Calculations on a P dopant on a N site paired with a Fe dopant on a Ga site in wurtzite gallium mononitride (charge 0, spin 5/2, about C3v symmetry, nucleus: Fe with 3 N at 1.95 Å and 1 P at 2.25 Å, part of the defect and with the most spin) with DD-PBE0 on HSE06 geometries (remark: transition-metal guests' couplings missed their lab check; the orbital term is left out, and may be large) yield an isotropic ⁵⁷Fe hyperfine coupling a of -12.5 MHz and an axial ⁵⁷Fe hyperfine coupling b (A∥ = a + 2b) of -0.47 MHz.